First-principles data

Task: estimate the r2SCAN+rVV10 result for monolayer MoSe2 with an adsorbed W_3 cluster (remark: this method missed its lab check; reactions weren't searched for, so a lower one may exist).
Answer: energy of a form that breaks surface bonds, relative to the lowest intact form -2.13 eV

Q: What does PBEsol give for a 5-atom gold nucleus on clean WC(0001) (W-terminated) (minimum-energy configuration found, non-reacted with the surface) (remark: the same calculation in r2SCAN+rVV10 missed its lab check; a larger cell may hold a lower, longer shape)?
A: The binding energy per atom against isolated adatoms (positive if bound) is 0.11 eV, the energy to detach one atom as an isolated adatom is 0.19 eV, the energy per atom relative to the bulk metal is -0.43 eV, the binding energy per atom against free atoms (positive if bound) is 4.16 eV and the energy to split into adsorbed clusters of 3 and 2 atoms is 0.37 eV.

Task: estimate the r2SCAN+rVV10//rev-vdW-DF2 result for the reaction SiClF2* → SiF2* + Cl* on Si-terminated MnP-type RhSi(011) (axes b < a < c) (remark: not checked against measurements).
Answer: reaction energy (each species adsorbed separately) -0.45 eV

Q: What does DD-PBE0 on HSE06 geometries give for Fe(i) in diamond cubic Si (Fd-3m) (charge +1, spin 3/2, about C3v symmetry, nucleus: Si with 4 Si at 2.35 to 2.36 Å, 4.53 Å from the atom with the most spin, mean of 3 alike)?
A: The net spin on the atom (in its Voronoi cell) is 0.005 electrons.

Q: What does r2SCAN give for a Ga atom (bonded to 4 O; 3.49 Å from the defect) at an O vacancy holding two H (charge +2; as one H on metal and a hydroxyl; the missing O was bonded to 2 Ga and 1 Zn; nearest metals Ga at 1.8 Å, Ga at 1.9 Å, Zn at 2.1 Å, Ga at 2.5 Å and Ga at 3.7 Å) in amorphous multicomponent oxide with In, Ga and Zn cations in a mole ratio of 2:1:1 (remark: not checked against measurements; a learned potential made the glass; without the cell's charged background, about 0.2 eV higher per unit of positive charge; with the core hole its sign may differ)?
A: The initial-state Ga 1s binding-energy shift (relative to its element's mean in the defect-free film) is 0.03 eV and the initial-state Ga 1s binding-energy shift (relative to the same atom without the defect) is 0.14 eV.

Q: What does rev-vdW-DF2//r2SCAN+rVV10 give for the reaction O-H* + HfCp2Cl2 → O-Hf(C5H5)2Cl* + HCl (HfCp2Cl2 = dichlorobis(cyclopentadienyl)hafnium) on OH-terminated amorphous SiO2 (4.1 OH nm⁻²) (lateral cell area: 1.45 nm²) (remark: not checked against measurements; one patch of a glass that a learned potential made; the slab has a lower form)?
A: The reaction energy (from the separated reactants to the adsorbed products) is -0.41 eV, the reaction energy (from the separated reactants to the separated products) is -0.16 eV and the desorption energy of the gaseous product is 0.26 eV.

Task: estimate the rev-vdW-DF2//r2SCAN+rVV10 result for the reaction [C6H15O3Si]* + Ru(dmbd)(CO)3 → [C6H15O3Si]Ru(dmbd)(CO)2* + CO (Ru(dmbd)(CO)3 = tricarbonyl(2,3-dimethylbutadiene)ruthenium) at a full inhibitor layer of trimethoxy(propyl)silane (bound by Si(nPr)(OMe)3 → SiC6H15O3* + ½ H2; 1.9 per nm²) on bare ruthenium(0001) (lateral cell area: 1.57 nm²) (remark: not checked against measurements).
Answer: transition-state energy (relative to the separated reactants) 1.29 eV, activation barrier (from the adsorbed state) 1.71 eV, reaction energy (from the separated reactants to the adsorbed products) 1.14 eV and reaction energy (from the separated reactants to the separated products) 1.31 eV

Q: What does LAK on r2SCAN geometries give for a Zn atom (bonded to 4 O; 2.73 Å from the defect) at interstitial H (charge +1; as a hydroxyl; nearest metals In at 2.5 Å, Zn at 2.7 Å, In at 2.8 Å, Ga at 2.9 Å and In at 3.1 Å) in amorphous multicomponent oxide with In, Ga and Zn cations in a mole ratio of 2:1:2 (remark: such values missed their lab check; a learned potential made the glass)?
A: The quadrupole coupling C_Q of ⁶⁷Zn is -23.5 MHz.

Q: What does LAK on r2SCAN geometries give for an In atom (bonded to 5 O; to 6 O without the defect; 2.33 Å from the defect) at an O vacancy (charge +2; the missing O was bonded to 3 In; nearest metals In at 2.1 Å, In at 2.2 Å, In at 2.3 Å, In at 3.2 Å and In at 3.3 Å) in amorphous multicomponent oxide with In, Ga and Zn cations in a mole ratio of 3:1:1 (remark: such values missed their lab check, which had only other elements; a learned potential made the glass)?
A: The quadrupole coupling C_Q of ¹¹⁵In is -239 MHz.

Q: What does PBEsol give for Al-doped polar orthorhombic HfO2 (Pca2₁) with Al on 6.25% of cation sites and charge-compensating vacancies on 1.56% of O sites (single-domain (111) epitaxial film at +1% in-plane biaxial strain, single Hf30Al2O63 SQS, 1 ∥ long axis, 3 ∥ polarization defined relative to the fluorite phase) (remark: not checked against measurements)?
A: The elastic constant C44 is 75 GPa, the elastic constant C55 is 56 GPa and the elastic constant C66 is 102 GPa.

Q: What does PBEsol + Boltzmann transport with a constant mean free path give for Hf2Au (I4/mmm) (r2SCAN structure) (remark: the same calculation in r2SCAN missed its lab check)?
A: The apparent carrier density from the size of the mean Hall coefficient at 295 K is 1.23 ×10²² cm⁻³ and the Hall mobility at 295 K per nm of mean free path is 2.47 cm²/(V s).

Task: estimate the HSE06 on r2SCAN geometries result for an In atom (bonded to 6 O; 3.56 Å from the defect) at an O vacancy (charge 0; the missing O was bonded to 1 In, 1 Ga and 2 Zn; nearest metals In at 1.7 Å, Ga at 1.7 Å, Zn at 2.4 Å, Zn at 2.8 Å and In at 3.6 Å) in amorphous InGaZnO4 (remark: such values missed their lab check, which had only other elements; a learned potential made the glass).
Answer: quadrupole coupling C_Q of ¹¹⁵In -143 MHz

Q: What does detailed balance with unit sticking on optB88-vdW//rev-vdW-DF2 give for CoCl2 adsorbed on Al/Co-terminated CoAl(110) (remark: the same calculation in rev-vdW-DF2 missed its lab check on binding energies)?
A: The log10 of the desorption rate constant in s⁻¹ (200 °C) is -13.3, the log10 of the desorption rate constant in s⁻¹ (300 °C) is -8.0 and the log10 of the desorption rate constant in s⁻¹ (400 °C) is -4.3.

Task: estimate the optB88-vdW//rev-vdW-DF2 result for an adlayer of CN on Ni(111) (0.85 nm² cell) (remark: not checked against measurements; the surface itself rearranges; at best metastable in rev-vdW-DF2).
Answer: mean formation energy per adsorbate (10.6 per nm², against CH4(g), NH3(g) and H2(g)) 2.79 eV

Task: estimate the ωB97M-V//r2SCAN+rVV10 result for the reaction N-H* + Ru(tmm)(CO)3 → N-Ru(CO)3(tmm·H)* (Ru(tmm)(CO)3 = tricarbonyl(trimethylenemethane)ruthenium) at a full inhibitor layer of acetic acid (bound by AcOH + NH2* → C2H3O2* + NH3; 4.3 per nm²), less one molecule per cell, on a-Si3N4 with an areal density of 4.3 per nm² for NH2 and 4.3 per nm² for NH (lateral cell area: 1.16 nm²) (remark: not checked against measurements; from a constrained structure, not a true saddle; its edge-sharing tetrahedra may be unusually reactive; one patch of a glass that a learned potential made; the slab has a lower form; the true top may be higher).
Answer: transition-state energy (relative to the separated reactants) 0.87 eV, activation barrier (from the adsorbed state) 1.59 eV and shift of the transition-state energy by the inhibitor (inhibited less uninhibited surface, each at its best site) 0.32 eV

Task: estimate the optB88-vdW//rev-vdW-DF2 result for the reaction MoO2Cl2* + B* → MoO2Cl* + BCl* on Mo(321) (remark: this method puts whole depositions too far uphill).
Answer: reaction energy (each species adsorbed separately) 0.12 eV